Simulation summary

formula; symmetry; system; experimental value; method; remark; result
MnInO₅As; #1; -; -; r2SCAN+U+rVV10; -; "density 5.36 g/cm³; energy above competing phases 4 meV/atom"
Fe₄CoZnO₈; #216; -; -; r2SCAN+U; -; "density 5.23 g/cm³; energy above competing phases 6 meV/atom"
ScS₂; #137; -; -; r2SCAN+rVV10; -; formation energy -1.56 eV per atom
Sc2MoN4; Cmcm; -; -; DFT (r2SCAN); -; formation energy -1.14 eV per atom
PdVGe₂; #11; double counting: fixed, bands: pbesol, kelvin: 600; -; PBEsol+DMFT at 600 K with a fixed double counting, paramagnetic; -; "paramagnet's gap by DMFT 0.0 eV; mass enhancement by DMFT 1.50; electronic heat capacity coefficient γ by DMFT, per formula unit 8.3 mJ/(mol K²); paramagnet's largest lasting local moment along one axis by DMFT 0.66 μB; largest instantaneous local moment along one axis by DMFT 2.06 μB"
PtGe₃; #63; -; -; DFT (r2SCAN); -; net magnetic moment 0.00 μB per atom
Re2BrCl7; P2/c; -; -; r2SCAN+rVV10; -; Young's modulus 29 GPa
MgCs₆Ge₆Si₂; #42; -; -; hybrid DFT (HSE06); -; volume 37.9 Å³ per atom
Cu2MnSnO4; P2/m; -; -; r2SCAN+U; -; "largest atomic moment 4.25 μB; magnetisation 0.00 T; lead of parallel spins over the best other order -5 meV per magnetic atom"
AgCd₂P₂O₈; #108; -; -; DFT (r2SCAN); -; volume 16.9 Å³ per atom
Ca2Mn3F10; R-3m; -; -; r2SCAN+U; -; formation energy -3.45 eV per atom
BeBa₂N₂; #12; -; -; DFT (r2SCAN); -; volume 19.8 Å³ per atom
VMg₂CaO₄; #166; -; -; r2SCAN+U; -; "largest atomic moment 2.23 μB; magnetisation 0.00 T; lead of parallel spins over the best other order -178 meV per magnetic atom"
VNbSrKO₆; #70; (101) surface; -; DFT (r2SCAN); -; surface energy 1.22 J/m²
MgCo2O3; P-3m1; -; -; r2SCAN+U; -; net magnetic moment 0.00 μB per atom
Be₂ZnS₃; #136; -; -; r2SCAN+rVV10; -; net magnetic moment 0.00 μB per atom
Sn₂Mo₃Ti; #25; -; -; DFT (r2SCAN); -; net magnetic moment 0.00 μB per atom
SnHgSr; #186; -; -; r2SCANh; -; formation energy -0.65 eV per atom
PdZnBa₂O₄; #15; -; -; hybrid DFT (HSE06); -; calculated band gap 2.76 eV
Cr3O5; C2/c; -; -; hybrid DFT (HSE06); -; formation energy -2.16 eV per atom
RhV₆Hf; #1; -; -; DFT (r2SCAN); -; formation energy -0.21 eV per atom
CoAlB₃O₈H; #42; -; -; DFT (r2SCAN); -; bulk modulus 253 GPa
Ag2VO(SO4)2; Cc; -; -; r2SCAN+U+rVV10; -; calculated band gap 2.45 eV
bismuth vanadate (BiVO₄); #5; -; BiVO4 (C2/c): bulk modulus 150 GPa; DFT (r2SCAN); -; bulk modulus 23 GPa
Fe₂SrO₅; #166; -; -; r2SCAN+U; -; density 5.31 g/cm³
BeHg₃Se₄; #121; (001) surface; -; r2SCAN+rVV10; -; surface energy 0.34 J/m²
K2AgSb; Cmcm; -; -; DFT (r2SCAN); -; net magnetic moment 0.00 μB per atom
Ti₂MnNiN₄; #13; -; -; DFT (r2SCAN); -; volume 10.4 Å³ per atom
Pd₅CaC₃; #14; -; -; DFT (r2SCAN); the magnetic order is undecided; "largest atomic moment 0.34 μB; magnetisation 0.06 T; size of the spin polarisation at Fermi level 41 %; lead of parallel spins over the best other order 0.0 meV per magnetic atom"
VCo4Be20Al5; I-4; -; -; DFT (r2SCAN); -; "density 3.69 g/cm³; energy above competing phases 41 meV/atom; cohesive energy 4.18 eV/atom; states at Fermi level 0.21 per eV per atom"
Ba2Ru3O9; I23; -; -; DFT (r2SCAN); -; net magnetic moment 0.00 μB per atom
Pb2Cu2O7; Fd-3m; -; -; r2SCAN+U; -; net magnetic moment 0.00 μB per atom